First-principles data

vacuum-separated Hf0.5Zr0.5O2 (011) slab containing 8 cation planes and constructed from the non-centrosymmetric orthorhombic structure (space group Pca2_1), polar axis along c, alternating Hf and Zr planes, 5 H2O adsorbed per 37 Å² surface cell on each side | r2SCAN+rVV10 (remark: the same calculation in HSE06 missed its lab check; some molecules are loosely bound and turn easily; sensitive to the arrangement of H; the k-mesh can miss a band edge) | E_vac − E_VBM(bulk) at the positive polar surface: 5.12 eV | ionisation energy from the bulk band edge (polarisation's negative face): 7.88 eV